InTa2F11 (space group Ibam, #72) / r2SCAN meta-GGA / occupation n_2p per F atom 5.5 / centroid of the occupied F 2p PDOS (E_VBM = 0) -4.59 eV
CaRhZnSi2 (space group I-4m2, #119) / r2SCAN meta-GGA / occupation n_4d per Rh atom 8.6 / EF-referenced center of mass of the occupied Rh 4d partial DOS -2.83 eV / occupation n_3d per Zn atom 9.9 / EF-referenced center of mass of the occupied Zn 3d partial DOS -7.83 eV / occupation n_3p per Si atom 3.4 / EF-referenced center of mass of the occupied Si 3p partial DOS -3.41 eV
C2H4F2O6Pb2S2 (space group C2/c, #15) / r2SCAN+rVV10 / occupation n_2p per F atom 5.6 / centroid of the occupied F 2p PDOS (E_VBM = 0) -3.00 eV
xilingolite (Pb3Bi2S6) / r2SCAN+rVV10 / occupation n_6s per Pb atom 1.9 / centroid of the occupied Pb 6s PDOS (E_VBM = 0) -7.07 eV / occupation n_6p per Pb atom 1.5 / occupation n_6s per Bi atom 2.0 / centroid of the occupied Bi 6s PDOS (E_VBM = 0) -10.27 eV / occupation n_6p per Bi atom 2.2
BaAu2Ga5 (space group C2/m, #12) / r2SCAN meta-GGA / occupation n_5p per Ba atom 5.9 / EF-referenced center of mass of the occupied Ba 5p partial DOS -13.74 eV / occupation n_5d per Au atom 9.5 / EF-referenced center of mass of the occupied Au 5d partial DOS -5.44 eV / occupation n_4s per Ga atom 1.3 / EF-referenced center of mass of the occupied Ga 4s partial DOS -6.13 eV
Rb2FeTe2 (space group Ibam, #72) / r2SCAN+rVV10 / occupation n_4p per Rb atom 6.0 / centroid of the occupied Rb 4p PDOS (E_VBM = 0) -11.65 eV / occupation n_3d per Fe atom 6.5 / centroid of the occupied Fe 3d PDOS (E_VBM = 0) -2.89 eV / occupation n_5s per Te atom 1.8 / centroid of the occupied Te 5s PDOS (E_VBM = 0) -10.49 eV
KCaZnF6 (space group Imma, #74) / r2SCAN meta-GGA / occupation n_3p per K atom 6.0 / centroid of the occupied K 3p PDOS (E_VBM = 0) -9.52 eV / occupation n_3d per Zn atom 9.7 / centroid of the occupied Zn 3d PDOS (E_VBM = 0) -4.59 eV / occupation n_2p per F atom 5.7 / centroid of the occupied F 2p PDOS (E_VBM = 0) -1.68 eV
Ni4GaSi (space group Pmc21, #26) / r2SCAN meta-GGA / occupation n_3p per Si atom 3.0 / EF-referenced center of mass of the occupied Si 3p partial DOS -4.87 eV
Hg2BrF2 (space group P-1, #2) / r2SCAN+rVV10 / occupation n_5d per Hg atom 9.9 / centroid of the occupied Hg 5d PDOS (E_VBM = 0) -5.02 eV / occupation n_4p per Br atom 5.5 / centroid of the occupied Br 4p PDOS (E_VBM = 0) -1.53 eV / occupation n_2p per F atom 5.7 / centroid of the occupied F 2p PDOS (E_VBM = 0) -3.37 eV
V3NiIr2Ga2Al (space group Amm2, #38) / r2SCAN meta-GGA / occupation n_4s per Ga atom 1.1 / EF-referenced center of mass of the occupied Ga 4s partial DOS -7.59 eV / occupation n_4p per Ga atom 2.5 / EF-referenced center of mass of the occupied Ga 4p partial DOS -3.96 eV / occupation n_3p per Al atom 2.4 / EF-referenced center of mass of the occupied Al 3p partial DOS -3.89 eV
Mg4Ga2Al5 (space group P2/m, #10) / r2SCAN meta-GGA / occupation n_4s per Ga atom 1.3 / EF-referenced center of mass of the occupied Ga 4s partial DOS -6.19 eV / occupation n_4p per Ga atom 2.6 / EF-referenced center of mass of the occupied Ga 4p partial DOS -3.60 eV / occupation n_3p per Al atom 2.5 / EF-referenced center of mass of the occupied Al 3p partial DOS -3.36 eV
LaAuAl6 (space group P4/mmm, #123) / r2SCAN meta-GGA / occupation n_3p per Al atom 2.2 / EF-referenced center of mass of the occupied Al 3p partial DOS -3.77 eV
RbGa3S5 (space group P21/c, #14) / r2SCAN+rVV10 / occupation n_4p per Rb atom 6.0 / centroid of the occupied Rb 4p PDOS (E_VBM = 0) -9.91 eV / occupation n_4s per Ga atom 0.9 / centroid of the occupied Ga 4s PDOS (E_VBM = 0) -7.13 eV / occupation n_4p per Ga atom 1.7 / occupation n_3p per S atom 4.7
ScZrNi (space group Cm, #8) / r2SCAN meta-GGA / occupation n_3d per Sc atom 1.8 / EF-referenced center of mass of the occupied Sc 3d partial DOS -1.62 eV / occupation n_4d per Zr atom 3.2 / EF-referenced center of mass of the occupied Zr 4d partial DOS -1.76 eV / occupation n_3d per Ni atom 8.8 / EF-referenced center of mass of the occupied Ni 3d partial DOS -2.41 eV
Sr2BiOsO6 (space group C2/m, #12) / r2SCAN meta-GGA / occupation n_2p per O atom 5.1 / centroid of the occupied O 2p PDOS (E_VBM = 0) -3.52 eV
C11H14Cl2F4N2OOs (space group P-1, #2) / r2SCAN+rVV10 / occupation n_2p per C atom 2.5 / centroid of the occupied C 2p PDOS (E_VBM = 0) -6.69 eV / occupation n_2p per O atom 5.1 / centroid of the occupied O 2p PDOS (E_VBM = 0) -4.88 eV / occupation n_3p per Cl atom 5.5 / centroid of the occupied Cl 3p PDOS (E_VBM = 0) -3.58 eV